First-principles data

Q: What does r2SCAN+rVV10 give for BaSr3Ir (Cmcm)?
A: The wavelength at the reflectance minimum is 390 nm and the reflectance at the dip is 34 %.